{"formula": "hafnium diantimonide", "sg": "Pnnm", "case": "(0 1 0) surface plane, 3.7 Å film", "xc": "HISS", "remark": "doubtful", "average DOS within approximately ±0.2 eV of the Fermi level [states/eV per atom]": 0.498}
{"formula": "B1 calcium monoselenide", "observed": "a = 5.91 Å (host lattice for dilute Eu2+ doping), density 3.8 g/cm³", "xc": "PBEsol", "a [Å]": 5.876, "theoretical density [g/cc]": 3.898, "mean nearest-neighbour (NN) spacing [Å]": 2.938, "average distance between Ca and its 6 nearest neighbours [Å]": 2.938}
{"formula": "ScNaCs2H6", "sg": "Fm-3m", "case": "(1 1 0) surface plane, 12.5 Å film", "xc": "PBEsol", "IP [eV]": 4.91}
{"formula": "Ti3NbFe2", "sg": "P4/mmm", "case": "(110) surface, 4.1 Å film", "xc": "LDA", "average DOS within approximately ±0.2 eV of the Fermi level [states/eV per atom]": 0.964}
{"formula": "tantalum(IV) selenide", "sg": "P-6m2", "case": "gallium replacing tantalum (site 1 of 3), 6.25% Ga", "xc": "r²SCAN+D3(BJ)", "a [Å]": 3.458, "average nearest-neighbor distance at the 6-coordinate dopant site [Å]": 2.625, "change in cell volume per atom [%]": 0.572}
{"formula": "PtCaBa", "sg": "P4/nmm", "xc": "HSE03", "computed band gap E_g [eV]": 0.00}
{"formula": "CdCu2SiS3Se", "sg": "Cm", "case": "chlorine replacing sulfur (site 1 of 2), 1 in 12", "xc": "r²SCAN", "a [Å]": 7.837, "cell length b [Å]": 8.075, "lattice parameter c [Å]": 6.442, "average nearest-neighbor distance at the 4-coordinate dopant site [Å]": 2.858, "change in cell volume per atom [%]": 2.687}
{"formula": "Pt3Cu2", "sg": "P4/m", "case": "(110) surface, 8.6 Å film", "xc": "HSE06", "average DOS within approximately ±0.2 eV of the Fermi level [states/eV per atom]": 0.584}